Relaxed structures from a DFT study of these cases:
- N on Si's site with added H near the interface of SiO2 on Si0.75Ge0.25(001) strained to Si
- N on Si's site near the interface of SiO2 on Si0.75Ge0.25(001) strained to Si

They can include metastable forms and reference structures, such as a clean host or a free molecule. Learned potentials proposed many of the starting structures, and made any amorphous part.

A periodic cell (Ge20H7NO69Si112), relaxed in r2SCAN:
209
Lattice="10.8886 0 0 0 10.8886 0 0.5327 0.1803 30.2467" pbc="T T T"
O 2.847 8.228 0.159
O 8.355 2.745 0.256
Si 4.442 4.15 0.646
Si 1.687 7.133 0.6
Si 3.968 9.35 0.635
Si 1.315 1.321 0.716
Si 7.282 1.598 0.771
Si 9.469 3.816 0.843
Si 7.498 7.425 0.781
Si 9.191 9.152 0.778
Si 2.845 5.45 1.854
Si 2.863 0.077 1.973
Si 8.359 5.564 1.983
Si 0.146 8.239 1.99
Si 5.616 8.243 1.955
Si 8.329 0.013 2.121
Si 5.721 2.804 2.066
Si 0.076 2.647 2.183
Si 4.247 1.44 3.336
Si 1.534 4.104 3.329
Si 4.237 6.811 3.268
Si 7.035 4.189 3.41
Si 9.743 6.842 3.391
Si 1.53 9.592 3.364
Si 6.886 9.594 3.42
Si 9.646 1.342 3.547
Si 2.907 2.794 4.725
Ge 5.55 5.466 4.749
Si 2.942 8.22 4.688
Si 8.333 8.226 4.715
Ge 5.545 0.067 4.805
Si 8.357 2.835 4.819
Ge 0.183 5.449 4.779
Ge 0.175 10.875 4.835
Ge 1.605 6.857 6.137
Ge 6.966 6.863 6.127
Ge 1.558 1.434 6.173
Ge 6.95 1.483 6.179
Si 4.215 4.105 6.183
Si 9.708 4.14 6.243
Si 4.23 9.547 6.198
Si 9.661 9.529 6.169
Si 8.347 0.081 7.507
Si 0.189 8.206 7.499
Si 0.154 2.755 7.587
Si 5.579 2.803 7.588
Si 2.915 5.482 7.58
Si 8.301 5.518 7.575
Si 5.63 8.196 7.577
Si 2.872 10.9 7.559
Si 4.246 1.37 8.887
Si 1.506 4.131 8.911
Si 6.97 4.142 8.949
Si 9.599 7.005 8.883
Si 7.128 9.497 8.883
Si 1.48 9.569 8.927
Si 9.693 1.373 8.957
Si 4.266 6.855 8.96
H 9.411 9.29 9.146
N 8.756 8.636 9.594
Si 2.911 2.763 10.281
Si 8.315 2.752 10.295
Ge 10.926 5.494 10.284
Si 2.857 8.216 10.278
Ge 5.613 10.834 10.282
Ge 5.718 5.583 10.386
Ge 10.893 10.757 10.423
Si 9.119 8.989 11.483
Ge 1.521 1.353 11.655
Ge 6.895 1.416 11.705
Si 4.273 4.121 11.688
Si 9.633 4.082 11.723
Ge 1.517 6.794 11.677
Si 4.187 9.541 11.703
Ge 7.218 7.063 11.786
Si 10.803 8.029 12.922
Si 8.151 10.682 12.89
Si 11.026 2.695 13.023
Si 5.541 8.193 13.044
Si 2.895 5.407 13.068
Si 8.297 5.412 13.142
Si 2.838 10.886 13.117
Si 5.511 2.765 13.158
Si 9.589 1.174 14.133
Si 1.327 9.396 14.218
Si 1.53 4.03 14.401
Si 4.237 6.848 14.388
Si 6.948 4.091 14.509
Si 9.632 6.746 14.531
Si 6.821 9.519 14.462
Si 4.153 1.399 14.555
Si 8.348 2.54 15.605
Si 2.718 8.123 15.646
Si 10.863 10.71 15.55
Ge 11.066 5.359 15.838
Si 8.243 8.196 15.802
Si 3.003 2.958 15.935
Ge 5.753 5.706 15.858
Ge 5.524 10.904 15.932
O 1.044 0.843 16.263
Si 10.024 3.528 16.915
Si 7.277 1.132 17.138
Si 4.187 4.578 17.094
Si 1.784 6.543 17.121
Si 3.87 9.575 17.062
Si 9.392 9.73 17.084
Si 0.781 1.957 17.413
O 2.282 2.59 17.422
Ge 6.907 7.176 17.503
O 8.343 10.876 17.65
O 3.015 5.597 17.651
H 2.949 10.487 17.795
H 9.506 3.874 18.252
O 6.823 2.029 18.423
O 4.985 3.952 18.371
O 1.095 7.202 18.441
O 9.989 8.959 18.408
Si 5.278 8.55 18.587
O 11.199 1.176 18.75
Si 6.311 3.402 19.107
O 7.519 4.49 19.16
O 9.578 6.407 19.173
Si 10.619 7.664 19.163
Si 7.993 6.039 19.38
O 5.855 9.861 19.42
O 4.719 7.522 19.751
Si 10.927 1.223 20.338
O 5.86 3.084 20.611
O 9.337 1.173 20.705
O 11.02 8.129 20.661
O 0.685 2.592 20.874
Si 5.62 10.402 20.936
O 4.637 0.787 21.044
O 7.753 6.353 20.972
O 0.706 10.767 20.964
O 3.268 2.984 21.246
Si 4.547 7.662 21.36
Si 4.721 2.345 21.477
O 7.043 10.869 21.518
O 1.583 4.963 21.633
Si 10.934 9.434 21.613
O 3.023 7.271 21.73
Si 8.588 0.255 21.824
Si 1.782 3.344 21.784
O 4.933 9.187 21.77
O 9.359 9.722 21.885
O 5.508 6.659 22.177
Si 7.012 6.124 22.402
Si 2.318 6.072 22.555
O 7.002 4.563 22.858
O 5.219 2.542 23.009
O 0.801 9.157 23.006
O 8.704 0.993 23.25
O 1.515 2.816 23.287
O 3.468 5.255 23.35
O 7.677 6.984 23.607
O 1.325 6.683 23.668
Si 6.217 3.522 23.832
H 1.972 3.223 24.029
Si 0.657 8.06 24.18
O 10.002 7.765 24.462
Si 8.102 1.236 24.72
O 7.217 2.591 24.694
O 5.358 4.397 24.892
Si 3.933 5.146 24.883
Si 8.572 7.238 24.931
O 7.208 10.827 25.154
O 1.342 8.604 25.523
O 2.772 4.229 25.559
O 4.06 6.606 25.552
O 9.352 1.472 25.723
O 8.73 5.836 25.744
O 7.958 8.384 25.909
O 5.445 8.87 25.961
H 2.809 10.601 26.045
Si 6.897 9.585 26.157
O 0.779 2.725 26.404
Si 4.551 7.694 26.65
Si 2.136 9.448 26.65
Si 10.169 2.266 26.863
Si 2.058 3.6 26.862
O 9.365 3.637 27.213
Si 8.985 5.219 27.22
O 3.25 8.426 27.282
O 3.138 2.652 27.599
O 5.311 4.192 27.66
O 6.953 10.217 27.657
O 1.658 4.823 27.831
O 5.412 6.871 27.761
O 1.094 9.986 27.771
O 10.206 6.06 27.912
O 5.403 1.486 27.98
O 10.35 1.217 28.093
O 7.625 5.405 28.068
Si 4.596 2.858 28.262
Si 6.041 5.488 28.334
Si 6.186 0.271 28.727
Si 0.6 5.577 28.787
Si 11.045 10.811 28.797
O 9.949 9.799 29.444
O 1.394 6.785 29.516
O 5.133 10.233 29.541
H 7.758 7.372 29.59
O 7.253 0.969 29.714
O 4.462 3.154 29.853
O 10.933 4.507 29.854
O 5.788 5.412 29.942
H 2.384 2.476 30.011
O 1.011 0.406 30.077

A periodic cell (Ge20H7NO69Si112, charge +2), relaxed in r2SCAN:
209
Lattice="10.8886 0 0 0 10.8886 0 0.5327 0.1803 30.2467" pbc="T T T"
O 2.795 8.221 0.169
O 8.319 2.736 0.26
Si 4.392 4.141 0.62
Si 1.637 7.121 0.583
Si 3.921 9.343 0.617
Si 1.261 1.298 0.696
Si 9.118 9.14 0.74
Si 7.24 1.591 0.751
Si 9.44 3.806 0.827
Si 7.426 7.408 0.755
Si 2.798 5.436 1.851
Si 5.555 8.228 1.95
Si 2.807 0.062 1.966
Si 8.308 5.556 1.962
Si 0.072 8.228 1.967
Si 5.673 2.802 2.052
Si 8.281 10.89 2.112
Si 0.042 2.633 2.181
Si 4.192 1.44 3.299
Si 1.481 4.102 3.323
Si 4.165 6.808 3.267
Si 1.435 9.588 3.33
Si 6.98 4.196 3.387
Si 9.684 6.83 3.377
Si 6.838 9.576 3.399
Si 9.593 1.339 3.536
Si 2.862 2.782 4.715
Ge 5.521 5.485 4.749
Si 2.803 8.191 4.67
Si 8.277 8.214 4.72
Ge 5.485 0.055 4.767
Si 8.304 2.844 4.81
Ge 0.119 5.439 4.779
Ge 0.099 10.843 4.846
Ge 1.484 1.431 6.142
Ge 6.879 1.481 6.123
Si 4.167 4.121 6.146
Si 4.094 9.557 6.088
Ge 1.457 6.868 6.189
Ge 6.93 6.875 6.159
Si 9.58 9.503 6.199
Si 9.638 4.159 6.255
Si 8.269 0.07 7.512
Si 5.533 2.797 7.549
Si 5.476 8.226 7.49
Si 2.818 10.899 7.528
Si 10.995 2.751 7.575
Si 2.849 5.472 7.552
Si 8.28 5.547 7.646
Si 10.923 8.201 7.635
Si 6.662 9.795 8.665
Si 4.156 1.419 8.835
Si 9.625 1.375 8.925
Si 1.508 4.082 8.895
Si 6.955 4.085 8.906
Si 4.196 6.857 8.91
Si 1.486 9.53 8.897
Si 9.598 6.895 9.156
H 7.989 8.477 9.942
Ge 5.486 0.07 10.308
Si 2.873 2.743 10.285
Si 8.307 2.749 10.309
Ge 11.03 5.393 10.329
Ge 5.629 5.49 10.267
Si 2.846 8.197 10.292
Ge 10.931 10.783 10.293
N 8.654 7.907 10.502
Si 9.556 9.217 11.565
Ge 1.521 1.316 11.678
Ge 6.918 1.404 11.713
Si 9.694 4.021 11.731
Si 4.271 4.073 11.693
Ge 1.568 6.758 11.71
Ge 7.138 6.832 11.685
Si 4.171 9.552 11.687
Si 8.22 10.689 12.9
Si 10.964 8.043 13.028
Si 5.649 8.259 12.957
Si 11.067 2.668 13.071
Si 2.962 5.396 13.091
Si 8.406 5.398 13.131
Si 2.872 10.884 13.146
Si 5.563 2.767 13.169
Si 9.633 1.168 14.177
Si 4.369 6.842 14.334
Si 1.449 9.398 14.313
Si 1.589 4.023 14.424
Si 7 4.107 14.509
Si 9.687 6.771 14.546
Si 6.912 9.511 14.455
Si 4.203 1.405 14.564
Si 8.411 2.57 15.628
Si 10.924 10.704 15.594
Si 2.868 8.11 15.653
Ge 11.123 5.367 15.842
Si 8.297 8.194 15.828
Ge 5.822 5.718 15.868
Ge 5.594 10.902 15.91
Si 3.054 2.949 15.969
O 1.077 0.892 16.255
Si 10.084 3.556 16.949
Si 7.325 1.148 17.143
Si 4.242 4.583 17.103
Si 1.853 6.554 17.12
Si 3.969 9.58 17.072
Si 9.444 9.737 17.117
Si 0.826 1.968 17.448
O 2.335 2.586 17.45
Ge 6.97 7.17 17.536
O 8.391 10.891 17.639
O 3.061 5.59 17.653
H 3.002 10.501 17.731
H 9.554 3.917 18.273
O 6.852 2.031 18.418
O 5.06 3.981 18.365
O 1.138 7.241 18.403
O 10.008 8.953 18.434
Si 5.343 8.562 18.62
O 11.214 1.154 18.746
Si 6.364 3.405 19.127
O 7.586 4.478 19.167
O 9.642 6.399 19.185
Si 10.673 7.666 19.182
Si 8.063 6.021 19.413
O 5.923 9.87 19.437
O 4.75 7.532 19.748
Si 10.953 1.225 20.349
O 5.895 3.083 20.615
O 9.365 1.182 20.715
O 11.088 8.133 20.666
O 0.721 2.608 20.829
O 4.659 0.793 21.026
O 7.794 6.345 20.986
Si 5.652 10.415 20.954
O 0.737 10.773 20.974
O 3.297 3.003 21.208
Si 4.568 7.668 21.366
Si 4.737 2.351 21.472
O 7.066 10.892 21.54
O 1.603 4.976 21.616
Si 10.963 9.439 21.623
O 3.044 7.277 21.723
Si 8.618 0.254 21.834
Si 1.81 3.356 21.757
O 4.958 9.193 21.768
O 9.379 9.713 21.85
O 5.534 6.658 22.162
Si 7.032 6.12 22.414
Si 2.335 6.078 22.55
O 7.011 4.561 22.865
O 5.218 2.547 23.005
O 0.798 9.163 23.029
O 1.541 2.805 23.248
O 8.745 0.965 23.27
O 3.483 5.255 23.342
O 7.687 6.991 23.61
O 1.342 6.689 23.662
Si 6.22 3.518 23.835
H 1.986 3.205 24.002
Si 0.662 8.053 24.194
O 10.014 7.737 24.487
Si 8.098 1.217 24.721
O 7.223 2.577 24.68
O 5.358 4.388 24.898
Si 3.931 5.134 24.879
Si 8.572 7.233 24.943
O 7.188 10.817 25.145
O 2.763 4.215 25.544
O 1.343 8.598 25.538
O 4.042 6.59 25.562
O 9.325 1.442 25.752
O 8.697 5.825 25.755
O 7.957 8.383 25.916
O 5.434 8.852 25.944
Si 6.881 9.574 26.144
H 2.789 10.613 26.075
O 0.751 2.718 26.381
Si 4.537 7.686 26.645
Si 2.129 9.444 26.664
Si 2.028 3.592 26.835
Si 10.151 2.257 26.863
O 9.348 3.625 27.228
Si 8.951 5.202 27.224
O 3.249 8.428 27.296
O 3.094 2.642 27.594
O 5.267 4.186 27.663
O 6.917 10.205 27.651
O 1.621 4.813 27.81
O 5.399 6.869 27.765
O 1.085 9.964 27.801
O 10.159 6.051 27.933
O 5.364 1.481 27.979
O 10.353 1.222 28.109
O 7.594 5.374 28.085
Si 4.55 2.849 28.249
Si 6.008 5.479 28.325
Si 6.146 0.26 28.707
Si 0.568 5.56 28.769
Si 11.012 10.793 28.792
O 9.89 9.785 29.419
O 1.363 6.768 29.507
O 5.093 10.23 29.541
H 7.676 7.354 29.569
O 7.209 0.955 29.711
O 4.406 3.14 29.849
O 10.923 4.494 29.862
O 5.742 5.407 29.941
H 2.324 2.43 29.966
O 0.934 0.358 30.123

A periodic cell (Ge20H7NO69Si112, charge -1, net moment 1 μB), relaxed in r2SCAN:
209
Lattice="10.8886 0 0 0 10.8886 0 0.5327 0.1803 30.2467" pbc="T T T"
O 2.81 8.229 0.159
O 8.322 2.742 0.253
Si 1.654 7.133 0.612
Si 3.929 9.353 0.646
Si 1.281 1.323 0.723
Si 4.404 4.146 0.655
Si 7.246 1.599 0.782
Si 7.449 7.428 0.766
Si 9.14 9.152 0.766
Si 9.433 3.813 0.851
Si 2.813 5.448 1.864
Si 2.819 0.079 1.982
Si 8.317 5.571 1.97
Si 0.084 8.237 1.973
Si 5.579 8.245 1.958
Si 8.292 0.012 2.127
Si 5.685 2.81 2.075
Si 10.924 2.638 2.194
Si 4.214 1.438 3.336
Si 1.494 4.102 3.334
Si 4.205 6.817 3.275
Si 1.44 9.597 3.343
Si 6.999 4.21 3.41
Si 9.695 6.841 3.393
Si 6.855 9.587 3.429
Si 9.598 1.347 3.567
Si 2.845 8.217 4.635
Si 2.873 2.793 4.722
Si 8.295 8.216 4.738
Ge 5.513 0.067 4.801
Si 8.309 2.859 4.828
Ge 0.134 5.444 4.783
Ge 5.545 5.502 4.774
Ge 0.099 10.851 4.864
Ge 1.542 6.869 6.134
Si 4.129 9.534 6.108
Ge 1.501 1.433 6.155
Ge 6.942 1.464 6.178
Si 4.194 4.115 6.162
Ge 6.945 6.895 6.204
Si 9.59 9.508 6.232
Si 9.647 4.173 6.273
Si 2.868 5.471 7.549
Si 5.503 8.268 7.515
Si 2.859 10.921 7.515
Si 10.989 2.745 7.573
Si 5.564 2.808 7.556
Si 0.139 8.187 7.551
Si 8.216 10.892 7.566
Si 8.341 5.598 7.686
Si 9.622 1.348 8.911
Si 4.175 1.437 8.861
Si 1.514 4.075 8.891
Si 6.975 4.12 8.919
Si 4.221 6.852 8.9
Si 1.523 9.546 8.873
Si 6.835 9.554 8.893
Si 9.779 6.941 9.104
H 8.219 8.476 9.865
Ge 5.475 10.928 10.226
Si 8.304 2.73 10.294
Si 2.873 2.753 10.266
Ge 11.047 5.376 10.313
Ge 5.598 5.472 10.297
N 9.095 8.041 10.298
Si 2.861 8.195 10.274
Ge 10.998 10.832 10.284
Si 9.695 9.208 11.481
Ge 1.538 1.346 11.664
Ge 6.907 1.342 11.67
Si 4.261 4.042 11.681
Si 9.662 4.034 11.713
Ge 1.59 6.734 11.697
Ge 6.995 6.833 11.738
Si 4.175 9.561 11.675
Si 8.247 10.613 12.807
Si 11.035 2.662 13.04
Si 10.993 8.024 13.015
Si 5.54 8.202 12.996
Si 5.568 2.726 13.135
Si 2.962 5.368 13.087
Si 8.332 5.396 13.099
Si 2.861 10.875 13.125
Si 9.601 1.13 14.128
Si 1.442 9.384 14.314
Si 1.56 4.006 14.402
Si 4.285 6.84 14.387
Si 6.896 9.479 14.391
Si 4.196 1.387 14.543
Si 6.993 4.07 14.487
Si 9.663 6.749 14.493
Si 8.388 2.521 15.6
Si 10.893 10.687 15.559
Si 2.808 8.104 15.711
Ge 11.096 5.361 15.816
Ge 5.792 5.682 15.843
Si 8.277 8.172 15.785
Si 3.031 2.93 15.938
Ge 5.601 10.877 15.873
O 1.045 0.848 16.274
Si 10.053 3.538 16.905
Si 7.321 1.11 17.124
Si 4.216 4.557 17.08
Si 1.817 6.523 17.133
Si 3.972 9.577 17.072
Si 9.42 9.703 17.079
Si 0.798 1.966 17.417
O 2.312 2.568 17.433
Ge 6.944 7.147 17.495
O 3.037 5.558 17.66
O 8.375 10.848 17.657
H 3.055 10.518 17.776
H 9.526 3.883 18.239
O 6.844 1.997 18.416
O 5.02 3.935 18.36
O 10.008 8.918 18.405
O 1.119 7.157 18.465
Si 5.346 8.543 18.601
O 11.201 1.186 18.756
Si 6.337 3.373 19.096
O 7.547 4.457 19.176
O 9.602 6.374 19.202
Si 10.64 7.631 19.168
Si 8.012 6.012 19.38
O 5.935 9.836 19.46
O 4.752 7.521 19.758
Si 10.924 1.223 20.339
O 5.873 3.055 20.6
O 9.335 1.175 20.716
O 11.033 8.115 20.666
O 0.683 2.587 20.888
O 4.635 0.768 21.034
O 7.751 6.337 20.972
Si 5.638 10.394 20.954
O 0.698 10.761 20.962
O 3.272 2.976 21.224
Si 4.56 7.658 21.363
Si 4.722 2.33 21.459
O 1.589 4.959 21.629
Si 10.927 9.426 21.605
O 7.035 10.894 21.574
O 3.032 7.266 21.724
Si 8.593 0.253 21.836
Si 1.793 3.339 21.779
O 4.94 9.182 21.786
O 9.348 9.709 21.863
O 5.511 6.654 22.191
Si 7.016 6.114 22.402
Si 2.321 6.071 22.549
O 6.997 4.553 22.859
O 5.206 2.536 22.996
O 0.78 9.161 23.008
O 8.74 0.969 23.271
O 1.543 2.812 23.285
O 3.464 5.253 23.351
O 7.686 6.974 23.605
O 1.32 6.687 23.654
Si 6.205 3.509 23.824
H 1.987 3.232 24.029
Si 0.651 8.06 24.18
O 10.002 7.756 24.481
Si 8.098 1.222 24.725
O 7.209 2.573 24.674
O 5.345 4.379 24.888
Si 3.925 5.137 24.885
Si 8.565 7.233 24.939
O 7.196 10.818 25.153
O 1.348 8.606 25.513
O 2.757 4.23 25.557
O 4.054 6.599 25.551
O 9.333 1.465 25.74
O 8.712 5.831 25.753
O 7.944 8.382 25.91
O 5.431 8.862 25.956
H 2.801 10.603 26.064
Si 6.88 9.581 26.164
O 0.759 2.727 26.39
Si 4.538 7.687 26.653
Si 2.124 9.445 26.658
Si 10.156 2.266 26.871
Si 2.035 3.6 26.86
O 9.349 3.635 27.215
Si 8.965 5.215 27.232
O 3.236 8.419 27.282
O 3.113 2.649 27.591
O 5.282 4.189 27.657
O 6.922 10.217 27.659
O 1.627 4.822 27.824
O 5.4 6.865 27.76
O 1.069 9.976 27.766
O 10.182 6.059 27.921
O 5.373 1.482 27.976
O 10.349 1.221 28.097
O 7.599 5.389 28.069
Si 4.568 2.854 28.266
Si 6.015 5.479 28.342
Si 6.152 0.269 28.736
Si 0.576 5.569 28.799
Si 11.026 10.805 28.802
O 9.913 9.803 29.429
O 1.376 6.774 29.517
O 5.094 10.232 29.541
H 7.699 7.382 29.575
O 7.218 0.973 29.715
O 4.427 3.152 29.85
O 10.905 4.491 29.852
O 5.754 5.404 29.943
H 2.333 2.479 30.007
O 0.997 0.39 30.076

A periodic cell (Ge20H7NO69Si112, charge -1, net moment 1 μB), relaxed in r2SCAN:
209
Lattice="10.8886 0 0 0 10.8886 0 0.5327 0.1803 30.2467" pbc="T T T"
O 2.794 8.238 0.153
O 8.311 2.751 0.252
Si 1.64 7.145 0.618
Si 1.268 1.331 0.736
Si 4.388 4.155 0.665
Si 3.914 9.356 0.652
Si 7.236 1.61 0.787
Si 7.43 7.436 0.791
Si 9.12 9.159 0.773
Si 9.423 3.816 0.861
Si 2.791 5.457 1.871
Si 2.804 0.079 1.985
Si 8.31 5.575 1.978
Si 0.063 8.244 1.978
Si 5.546 8.247 1.977
Si 8.272 0.016 2.132
Si 5.672 2.82 2.076
Si 10.905 2.64 2.208
Si 4.188 1.456 3.326
Si 1.473 4.113 3.341
Si 4.154 6.833 3.299
Si 1.425 9.6 3.346
Si 6.984 4.221 3.41
Si 9.679 6.852 3.403
Si 6.831 9.591 3.43
Si 9.572 1.35 3.58
Si 2.852 2.804 4.714
Si 2.774 8.209 4.67
Si 8.276 8.227 4.728
Ge 5.468 0.066 4.782
Si 8.289 2.877 4.825
Ge 0.107 5.447 4.799
Ge 5.514 5.503 4.764
Ge 10.969 10.848 4.865
Ge 6.887 1.493 6.14
Si 4.066 9.555 6.095
Ge 1.479 1.446 6.151
Si 4.16 4.13 6.157
Ge 1.448 6.882 6.223
Ge 6.926 6.898 6.188
Si 9.569 9.504 6.233
Si 9.626 4.171 6.289
Si 8.241 0.083 7.487
Si 5.514 2.808 7.541
Si 5.437 8.256 7.454
Si 2.798 10.912 7.523
Si 10.978 2.752 7.581
Si 2.846 5.474 7.559
Si 8.29 5.581 7.68
Si 10.869 8.172 7.68
Si 6.725 9.712 8.727
Si 4.123 1.447 8.842
Si 9.615 1.354 8.916
Si 1.501 4.082 8.897
Si 6.959 4.082 8.892
Si 4.211 6.863 8.898
Si 1.479 9.517 8.881
Si 9.546 6.922 9.263
H 7.526 8.823 9.588
Ge 5.444 0.101 10.233
Si 8.308 2.737 10.29
Si 2.852 2.755 10.274
Ge 11.022 5.386 10.305
Ge 5.665 5.511 10.261
Si 2.851 8.195 10.271
Ge 10.891 10.727 10.286
N 8.781 7.729 10.678
Ge 7.268 6.859 11.625
Si 9.533 9.097 11.551
Ge 1.516 1.278 11.651
Ge 6.918 1.364 11.678
Si 9.706 3.998 11.719
Si 4.291 4.07 11.669
Ge 1.576 6.747 11.696
Si 4.203 9.547 11.652
Si 8.238 10.641 12.85
Si 5.692 8.228 12.89
Si 11.074 2.635 13.044
Si 10.999 8.043 13.033
Si 5.573 2.743 13.133
Si 2.979 5.379 13.065
Si 8.413 5.366 13.114
Si 2.892 10.855 13.114
Si 9.639 1.128 14.143
Si 4.393 6.84 14.289
Si 1.485 9.377 14.314
Si 1.599 4.002 14.391
Si 6.917 9.491 14.417
Si 4.208 1.392 14.531
Si 7.018 4.071 14.481
Si 9.704 6.748 14.513
Si 8.422 2.531 15.597
Si 2.901 8.085 15.643
Si 10.934 10.675 15.567
Ge 11.135 5.349 15.814
Ge 5.827 5.688 15.827
Si 8.303 8.171 15.79
Si 3.058 2.93 15.936
Ge 5.605 10.886 15.877
O 1.074 0.852 16.275
Si 10.086 3.54 16.912
Si 7.34 1.122 17.113
Si 4.249 4.563 17.065
Si 1.869 6.526 17.092
Si 3.993 9.563 17.058
Si 9.445 9.709 17.078
Si 0.829 1.966 17.423
O 2.341 2.572 17.433
Ge 6.973 7.146 17.5
O 8.398 10.861 17.636
O 3.074 5.563 17.653
H 3.032 10.467 17.751
H 9.559 3.889 18.244
O 5.069 3.956 18.341
O 6.874 2.005 18.41
O 1.151 7.207 18.395
O 10.015 8.932 18.413
Si 5.366 8.541 18.596
O 0.343 1.185 18.759
Si 6.373 3.384 19.092
Si 10.68 7.644 19.145
O 7.591 4.46 19.179
O 9.647 6.38 19.191
Si 8.057 6.016 19.383
O 5.952 9.839 19.449
O 4.762 7.526 19.752
Si 10.954 1.225 20.344
O 5.896 3.065 20.589
O 11.091 8.118 20.641
O 9.365 1.178 20.722
O 0.713 2.591 20.887
Si 5.66 10.399 20.944
O 4.66 0.776 21.019
O 7.794 6.34 20.974
O 0.729 10.764 20.967
O 3.299 2.987 21.215
Si 4.747 2.337 21.45
Si 4.579 7.663 21.358
O 1.612 4.964 21.634
Si 10.956 9.42 21.591
O 7.061 10.896 21.557
O 3.055 7.27 21.731
Si 8.619 0.242 21.828
Si 1.821 3.345 21.779
O 4.962 9.188 21.777
O 9.371 9.695 21.827
O 5.539 6.657 22.172
Si 7.042 6.12 22.399
Si 2.344 6.076 22.558
O 7.015 4.56 22.857
O 5.231 2.537 22.985
O 0.787 9.152 23.004
O 8.764 0.935 23.275
O 1.579 2.81 23.283
O 3.487 5.254 23.355
O 7.7 6.983 23.605
O 1.343 6.69 23.663
Si 6.225 3.511 23.819
H 2.014 3.233 24.031
Si 0.662 8.059 24.185
O 10.016 7.744 24.49
Si 8.114 1.214 24.721
O 7.238 2.572 24.654
O 5.36 4.367 24.889
Si 3.943 5.134 24.893
Si 8.572 7.237 24.947
O 7.197 10.824 25.157
O 1.354 8.621 25.513
O 2.766 4.237 25.564
O 4.077 6.597 25.551
O 9.345 1.46 25.738
O 8.702 5.835 25.762
O 7.954 8.394 25.909
O 5.437 8.865 25.962
H 2.808 10.61 26.086
Si 6.883 9.588 26.17
O 0.759 2.738 26.386
Si 4.546 7.689 26.658
Si 2.127 9.449 26.67
Si 10.161 2.268 26.871
Si 2.035 3.608 26.865
O 9.344 3.633 27.21
Si 8.959 5.213 27.239
O 3.238 8.414 27.282
O 3.107 2.653 27.597
O 5.275 4.192 27.665
O 6.92 10.225 27.664
O 1.621 4.826 27.83
O 5.407 6.869 27.766
O 1.069 9.972 27.779
O 10.176 6.056 27.926
O 5.363 1.486 27.987
O 10.356 1.225 28.096
O 7.595 5.382 28.081
Si 4.56 2.859 28.276
Si 6.012 5.48 28.353
Si 6.146 0.272 28.745
Si 0.569 5.571 28.808
Si 11.023 10.807 28.811
O 9.905 9.811 29.434
O 1.367 6.78 29.521
O 5.093 10.231 29.55
H 7.67 7.384 29.602
O 7.211 0.982 29.72
O 4.412 3.162 29.858
O 10.899 4.497 29.865
H 2.316 2.493 30.023
O 5.742 5.41 29.951
O 0.99 0.398 30.084
